Simulation summary

Q: What does a collision-limit estimate on ωB97M-V//PBE0-D3(BJ) give for the gas-phase reaction [Mg(SiMe3)2]2 → 2 Mg(SiMe3)2 (remark: not checked against measurements; at the collision or kT/h limit)?
A: The common logarithm of an upper bound on the high-pressure-limit rate constant in s⁻¹ at 400 °C is 13.1.

Q: What does a collision-limit estimate on ωB97M(2)//PBE0-D3(BJ) give for the gas-phase reaction AuMe3(PMe3) → AuMe2(PMe3) + Me (remark: not checked against measurements)?
A: The common logarithm of an upper bound on the high-pressure-limit rate constant in s⁻¹ at 200 °C is -8.3, the common logarithm of an upper bound on the high-pressure-limit rate constant in s⁻¹ at 300 °C is -3.5 and the common logarithm of an upper bound on the high-pressure-limit rate constant in s⁻¹ at 400 °C is -0.1.

Task: estimate the a collision-limit estimate on ωB97M-V//PBE0-D3(BJ) result for the gas-phase reaction VO(NMe2)3 → VO(NMe2)2 + NMe2 (remark: not checked against measurements; unsure, as CCSD(T) disagrees).
Answer: common logarithm of an upper bound on the high-pressure-limit rate constant in s⁻¹ at 200 °C -8.5, common logarithm of an upper bound on the high-pressure-limit rate constant in s⁻¹ at 300 °C -3.5 and common logarithm of an upper bound on the high-pressure-limit rate constant in s⁻¹ at 400 °C -0.1

Q: What does a collision-limit estimate on ωB97M-V//PBE0-D3(BJ) give for the gas-phase reaction GeH3(tBu) → GeH3 + tBu (remark: not checked against measurements)?
A: The common logarithm of an upper bound on the high-pressure-limit rate constant in s⁻¹ at 200 °C is -12.1, the common logarithm of an upper bound on the high-pressure-limit rate constant in s⁻¹ at 300 °C is -6.6 and the common logarithm of an upper bound on the high-pressure-limit rate constant in s⁻¹ at 400 °C is -2.8.

Q: What does a collision-limit estimate on ωB97M(2)//PBE0-D3(BJ) give for the gas-phase reaction GeCl4(PMe3) → GeCl4 + PMe3 (remark: not checked against measurements; at the collision or kT/h limit)?
A: The common logarithm of an upper bound on the high-pressure-limit rate constant in s⁻¹ at 200 °C is 13.0.

Task: estimate the a collision-limit estimate on ωB97M(2)//PBE0-D3(BJ) result for the gas-phase reaction BH2Br → BH2 + Br (remark: not checked against measurements).
Answer: common logarithm of an upper bound on the high-pressure-limit rate constant in s⁻¹ at 200 °C -32.8, common logarithm of an upper bound on the high-pressure-limit rate constant in s⁻¹ at 300 °C -24.2 and common logarithm of an upper bound on the high-pressure-limit rate constant in s⁻¹ at 400 °C -18.1

Q: What does a collision-limit estimate on PBE0-D3(BJ) give for the gas-phase reaction BF3(thf) → BF3 + THF (thf: tetrahydrofuran) (remark: not checked against measurements; at the collision or kT/h limit)?
A: The common logarithm of an upper bound on the high-pressure-limit rate constant in s⁻¹ at 400 °C is 13.1.

Task: estimate the a collision-limit estimate on r2SCAN-D4//PBE0-D3(BJ) result for the gas-phase reaction Ir(MeCp)(C4H6) → Ir(MeCp) + butadiene (C4H6: butadiene) (remark: not checked against measurements).
Answer: common logarithm of an upper bound on the high-pressure-limit rate constant in s⁻¹ at 200 °C -28.2, common logarithm of an upper bound on the high-pressure-limit rate constant in s⁻¹ at 300 °C -19.6 and common logarithm of an upper bound on the high-pressure-limit rate constant in s⁻¹ at 400 °C -13.5

Q: What does a collision-limit estimate on r2SCAN-D4//PBE0-D3(BJ) give for the gas-phase reaction GePhCl3 → GeCl3 + Ph (remark: not checked against measurements)?
A: The common logarithm of an upper bound on the high-pressure-limit rate constant in s⁻¹ at 200 °C is -17.1, the common logarithm of an upper bound on the high-pressure-limit rate constant in s⁻¹ at 300 °C is -10.7 and the common logarithm of an upper bound on the high-pressure-limit rate constant in s⁻¹ at 400 °C is -6.2.

Q: What does a collision-limit estimate on r2SCAN-D4//PBE0-D3(BJ) give for the gas-phase reaction AlH3(PH3) → AlH3 + PH3 (remark: not checked against measurements)?
A: The common logarithm of an upper bound on the high-pressure-limit rate constant in s⁻¹ at 200 °C is 9.0, the common logarithm of an upper bound on the high-pressure-limit rate constant in s⁻¹ at 300 °C is 10.2 and the common logarithm of an upper bound on the high-pressure-limit rate constant in s⁻¹ at 400 °C is 11.0.

Q: What does a collision-limit estimate on PBE0-D3(BJ) give for the gas-phase reaction ZrPh4 → ZrPh3 + Ph (remark: not checked against measurements)?
A: The common logarithm of an upper bound on the high-pressure-limit rate constant in s⁻¹ at 200 °C is -18.4, the common logarithm of an upper bound on the high-pressure-limit rate constant in s⁻¹ at 300 °C is -11.7 and the common logarithm of an upper bound on the high-pressure-limit rate constant in s⁻¹ at 400 °C is -7.0.

Task: estimate the a collision-limit estimate on CCSD(T)//PBE0-D3(BJ) result for the gas-phase reaction Zr(NMe2)3(OMe) → Zr(NMe2)2(OMe) + NMe2 (remark: not checked against measurements).
Answer: common logarithm of an upper bound on the high-pressure-limit rate constant in s⁻¹ at 200 °C -20.8, common logarithm of an upper bound on the high-pressure-limit rate constant in s⁻¹ at 300 °C -13.7 and common logarithm of an upper bound on the high-pressure-limit rate constant in s⁻¹ at 400 °C -8.7

Q: What does a collision-limit estimate on ωB97M(2)//PBE0-D3(BJ) give for the gas-phase reaction Ga(NiPr2)3 → Ga(NiPr2)2 + NiPr2 (remark: not checked against measurements)?
A: The common logarithm of an upper bound on the high-pressure-limit rate constant in s⁻¹ at 200 °C is -10.6, the common logarithm of an upper bound on the high-pressure-limit rate constant in s⁻¹ at 300 °C is -4.9 and the common logarithm of an upper bound on the high-pressure-limit rate constant in s⁻¹ at 400 °C is -1.0.

Q: What does a collision-limit estimate on ωB97M-V//PBE0-D3(BJ) give for the gas-phase reaction VCl3(OEt) → VCl3 + OEt (remark: not checked against measurements; unsure, as CCSD(T) disagrees)?
A: The common logarithm of an upper bound on the high-pressure-limit rate constant in s⁻¹ at 200 °C is -13.2, the common logarithm of an upper bound on the high-pressure-limit rate constant in s⁻¹ at 300 °C is -7.5 and the common logarithm of an upper bound on the high-pressure-limit rate constant in s⁻¹ at 400 °C is -3.4.

Task: estimate the a collision-limit estimate on CCSD(T)//PBE0-D3(BJ) result for the gas-phase reaction WOCl4 → WCl4 + O (remark: not checked against measurements).
Answer: common logarithm of an upper bound on the high-pressure-limit rate constant in s⁻¹ at 200 °C -47.5, common logarithm of an upper bound on the high-pressure-limit rate constant in s⁻¹ at 300 °C -36.2 and common logarithm of an upper bound on the high-pressure-limit rate constant in s⁻¹ at 400 °C -28.3

Q: What does a collision-limit estimate on CCSD(T)//PBE0-D3(BJ) give for the gas-phase reaction MoCl3 → MoCl2 + Cl (remark: not checked against measurements)?
A: The common logarithm of an upper bound on the high-pressure-limit rate constant in s⁻¹ at 200 °C is -24.8, the common logarithm of an upper bound on the high-pressure-limit rate constant in s⁻¹ at 300 °C is -17.5 and the common logarithm of an upper bound on the high-pressure-limit rate constant in s⁻¹ at 400 °C is -12.4.

Task: estimate the a collision-limit estimate on CCSD(T)//PBE0-D3(BJ) result for the gas-phase reaction Si(SiMe3)Cl3 → SiCl3 + SiMe3 (remark: not checked against measurements).
Answer: common logarithm of an upper bound on the high-pressure-limit rate constant in s⁻¹ at 200 °C -18.8, common logarithm of an upper bound on the high-pressure-limit rate constant in s⁻¹ at 300 °C -12.1 and common logarithm of an upper bound on the high-pressure-limit rate constant in s⁻¹ at 400 °C -7.4

Q: What does a collision-limit estimate on ωB97M(2)//PBE0-D3(BJ) give for the gas-phase reaction SbH2(SMe) → SbH2 + SMe (remark: not checked against measurements)?
A: The common logarithm of an upper bound on the high-pressure-limit rate constant in s⁻¹ at 200 °C is -8.0, the common logarithm of an upper bound on the high-pressure-limit rate constant in s⁻¹ at 300 °C is -3.6 and the common logarithm of an upper bound on the high-pressure-limit rate constant in s⁻¹ at 400 °C is -0.4.

Q: What does a collision-limit estimate on ωB97M-V//PBE0-D3(BJ) give for the gas-phase reaction AlMe3(NMe3) → AlMe3 + NMe3 (remark: not checked against measurements)?
A: The common logarithm of an upper bound on the high-pressure-limit rate constant in s⁻¹ at 200 °C is 6.2, the common logarithm of an upper bound on the high-pressure-limit rate constant in s⁻¹ at 300 °C is 8.3 and the common logarithm of an upper bound on the high-pressure-limit rate constant in s⁻¹ at 400 °C is 9.7.

Q: What does a collision-limit estimate on ωB97M(2)//PBE0-D3(BJ) give for the gas-phase reaction HfCl3(OCH2CF3) → HfCl3 + OCH2CF3 (remark: not checked against measurements)?
A: The common logarithm of an upper bound on the high-pressure-limit rate constant in s⁻¹ at 200 °C is -37.8, the common logarithm of an upper bound on the high-pressure-limit rate constant in s⁻¹ at 300 °C is -27.8 and the common logarithm of an upper bound on the high-pressure-limit rate constant in s⁻¹ at 400 °C is -20.8.

Task: estimate the a collision-limit estimate on CCSD(T)//PBE0-D3(BJ) result for the gas-phase reaction Si(nBu)(OMe)3 → Si(OMe)3 + nBu (remark: not checked against measurements).
Answer: common logarithm of an upper bound on the high-pressure-limit rate constant in s⁻¹ at 200 °C -22.9, common logarithm of an upper bound on the high-pressure-limit rate constant in s⁻¹ at 300 °C -15.3 and common logarithm of an upper bound on the high-pressure-limit rate constant in s⁻¹ at 400 °C -9.9

Q: What does a collision-limit estimate on ωB97M-V//PBE0-D3(BJ) give for the gas-phase reaction AlCl2(acac) → AlCl2 + acac (acac: acetylacetonato) (remark: not checked against measurements)?
A: The common logarithm of an upper bound on the high-pressure-limit rate constant in s⁻¹ at 200 °C is -44.1, the common logarithm of an upper bound on the high-pressure-limit rate constant in s⁻¹ at 300 °C is -32.7 and the common logarithm of an upper bound on the high-pressure-limit rate constant in s⁻¹ at 400 °C is -24.7.

Q: What does a collision-limit estimate on r2SCAN-D4//PBE0-D3(BJ) give for the gas-phase reaction Pd(allyl)2 → Pd(allyl) + allyl (remark: not checked against measurements)?
A: The common logarithm of an upper bound on the high-pressure-limit rate constant in s⁻¹ at 200 °C is -11.9, the common logarithm of an upper bound on the high-pressure-limit rate constant in s⁻¹ at 300 °C is -6.3 and the common logarithm of an upper bound on the high-pressure-limit rate constant in s⁻¹ at 400 °C is -2.3.

Q: What does a collision-limit estimate on CCSD(T)//PBE0-D3(BJ) give for the gas-phase reaction BCl(NH2)2 → B(NH2)2 + Cl (remark: not checked against measurements)?
A: The common logarithm of an upper bound on the high-pressure-limit rate constant in s⁻¹ at 200 °C is -39.4, the common logarithm of an upper bound on the high-pressure-limit rate constant in s⁻¹ at 300 °C is -29.6 and the common logarithm of an upper bound on the high-pressure-limit rate constant in s⁻¹ at 400 °C is -22.6.

Task: estimate the a collision-limit estimate on PBE0-D3(BJ) result for the gas-phase reaction InEt2(hmds) → InEt2 + hmds (hmds: bis(trimethylsilyl)amido) (remark: not checked against measurements).
Answer: common logarithm of an upper bound on the high-pressure-limit rate constant in s⁻¹ at 200 °C -16.2, common logarithm of an upper bound on the high-pressure-limit rate constant in s⁻¹ at 300 °C -9.6 and common logarithm of an upper bound on the high-pressure-limit rate constant in s⁻¹ at 400 °C -5.0

Task: estimate the a collision-limit estimate on CCSD(T)//PBE0-D3(BJ) result for the gas-phase reaction PH2(tBu) → PH2 + tBu (remark: not checked against measurements).
Answer: common logarithm of an upper bound on the high-pressure-limit rate constant in s⁻¹ at 200 °C -11.0, common logarithm of an upper bound on the high-pressure-limit rate constant in s⁻¹ at 300 °C -5.8 and common logarithm of an upper bound on the high-pressure-limit rate constant in s⁻¹ at 400 °C -2.1

Q: What does a collision-limit estimate on ωB97M-V//PBE0-D3(BJ) give for the gas-phase reaction WCl2(NH2)4 → WCl(NH2)4 + Cl (remark: not checked against measurements)?
A: The common logarithm of an upper bound on the high-pressure-limit rate constant in s⁻¹ at 200 °C is -6.7, the common logarithm of an upper bound on the high-pressure-limit rate constant in s⁻¹ at 300 °C is -2.5 and the common logarithm of an upper bound on the high-pressure-limit rate constant in s⁻¹ at 400 °C is 0.5.

Q: What does a collision-limit estimate on PBE0-D3(BJ) give for the gas-phase reaction Nb(NtBu)(NMe2)3 → Nb(NtBu)(NMe2)2 + NMe2 (remark: not checked against measurements)?
A: The common logarithm of an upper bound on the high-pressure-limit rate constant in s⁻¹ at 200 °C is -16.4, the common logarithm of an upper bound on the high-pressure-limit rate constant in s⁻¹ at 300 °C is -10.0 and the common logarithm of an upper bound on the high-pressure-limit rate constant in s⁻¹ at 400 °C is -5.4.

Task: estimate the a collision-limit estimate on PBE0-D3(BJ) result for the gas-phase reaction AlCl2(StBu) → AlCl2 + StBu (remark: not checked against measurements).
Answer: common logarithm of an upper bound on the high-pressure-limit rate constant in s⁻¹ at 200 °C -20.4, common logarithm of an upper bound on the high-pressure-limit rate constant in s⁻¹ at 300 °C -13.4 and common logarithm of an upper bound on the high-pressure-limit rate constant in s⁻¹ at 400 °C -8.5

Task: estimate the a collision-limit estimate on CCSD(T)//PBE0-D3(BJ) result for the gas-phase reaction WO2(OiPr)2 → WO2(OiPr) + OiPr (remark: not checked against measurements).
Answer: common logarithm of an upper bound on the high-pressure-limit rate constant in s⁻¹ at 200 °C -30.4, common logarithm of an upper bound on the high-pressure-limit rate constant in s⁻¹ at 300 °C -21.5 and common logarithm of an upper bound on the high-pressure-limit rate constant in s⁻¹ at 400 °C -15.2

Task: estimate the a collision-limit estimate on ωB97M(2)//PBE0-D3(BJ) result for the gas-phase reaction SnF3(OH) → SnF2(OH) + F (remark: not checked against measurements).
Answer: common logarithm of an upper bound on the high-pressure-limit rate constant in s⁻¹ at 200 °C -32.7, common logarithm of an upper bound on the high-pressure-limit rate constant in s⁻¹ at 300 °C -24.0 and common logarithm of an upper bound on the high-pressure-limit rate constant in s⁻¹ at 400 °C -17.8

Task: estimate the a collision-limit estimate on CCSD(T)//PBE0-D3(BJ) result for the gas-phase reaction TiCl(OMe)3 → Ti(OMe)3 + Cl (remark: not checked against measurements).
Answer: common logarithm of an upper bound on the high-pressure-limit rate constant in s⁻¹ at 200 °C -27.1, common logarithm of an upper bound on the high-pressure-limit rate constant in s⁻¹ at 300 °C -19.0 and common logarithm of an upper bound on the high-pressure-limit rate constant in s⁻¹ at 400 °C -13.4